DFT results

At the PET-OMAD-S (machine-learned potential) level, PbZrO<sub>2</sub>Se (P4mm) shows a cell volume per atom of 19.1 Å^3/atom.